{"compound": "La2RuZn6", "space_group": "C2/m", "method": "DFT (r2SCAN)", "elastic stiffness constant C46 [GPa]": 8.9}
{"compound": "Ca3Ge5", "space_group": "Cmcm", "method": "DFT (r2SCAN)", "density of states at the Fermi level [per eV per atom]": 0.35}
{"compound": "K2Sn(BO3)2", "space_group": "R-3m", "method": "DFT (r2SCAN)", "number of 2p electrons per boron atom in filled states": 1.0, "band center ε_2p − E_VBM of occupied B states [eV]": -4.70, "number of 2p electrons per oxygen atom in filled states": 5.0, "band center ε_2p − E_VBM of occupied O states [eV]": -2.98}
{"compound": "RuCu5Zn6", "space_group": "Immm", "method": "DFT (r2SCAN)", "average net Bader charge per Ru atom [e]": -0.57, "average net Bader charge per Cu atom [e]": -0.13, "average net Bader charge per Zn atom [e]": 0.20}
{"compound": "Ca4TiSn3Si4O20", "space_group": "P-1", "method": "hybrid DFT (HSE06)", "theoretical energy gap [eV]": 5.15}
{"compound": "Ni4PdPt4", "space_group": "I4/mmm", "method": "DFT (r2SCAN)", "volume magnetization μ_0M [T]": 0.46, "spin polarization at the Fermi level [%]": -42}
{"compound": "C28H30N4O14S2", "space_group": "P-1", "method": "r²SCAN+rVV10", "EFG tensor eigenvalue V_zz for S [×10²¹ V/m²]": -1.07, "η_Q(S)": 0.25, "S quadrupolar coupling magnitude [MHz]": 1.79, "highest nuclear quadrupole resonance frequency of sulfur [MHz]": 0.905}
{"compound": "Ti2Ni3Si4", "space_group": "Cmce", "method": "DFT (r2SCAN)", "density of states at the Fermi level [per eV per atom]": 0.42}